Calculated properties

## Si$_{0.5}$Ge$_{0.5}$(100)(2×1) with one H per dimer atom, etch step (*Si)SiF3 + HF(g) → *SiH + SiF4(g) (HF breaking the last Si-Si back bond; once the site has reacted with 2 HF), Si site starting with three Si–F bonds (1.58, 1.59, 1.59 Å) and one Si–Si bond (2.33 Å), 1.22 nm² periodic cell
RPBE//r2SCAN+rVV10 results
remark: not checked against measurements; one random arrangement of the alloy
adsorption energy of the reactant in the initial state, negative when bound: -0.02 eV
ΔE (separated reactants → separated products): -1.86 eV
energy of reaction from the isolated reactants to the adsorbed products, without desorption: -1.64 eV
desorption energy of the product molecule: -0.22 eV

## Si(100)-(2×1), with one F on each dimer atom, etch step (*Si)SiF3 + H2O(g) → *SiH + SiF3(OH)(g) (H2O breaking the last Si-Si back bond; once the site has reacted with 2 F2), 1.18 nm² cell
rev-vdW-DF2//r2SCAN+rVV10 results
remark: not checked against measurements
energy of adsorption before reaction (negative = favourable): -0.34 eV

## α-cristobalite SiO2(101) with 4.9 single silanols per nm², reaction O-H* + SiMe3(NHSiMe3) → O-SiMe3* + SiMe3(NH2) (first ligand exchange), 1.63 nm² cell
ωB97M-V//r2SCAN+rVV10 results
remark: not checked against measurements
ΔE$_{ads}$ before reaction (negative if bound): -0.92 eV
energy of the separated products relative to the separated reactants: -0.74 eV
reaction energy ΔE, separated reactants → separated products, at the most favorable site found: -0.84 eV
energy of reaction from isolated reactants to adsorbed products, before any product desorbs: -1.30 eV
desorption energy E$_{des}$ (gaseous product): 0.57 eV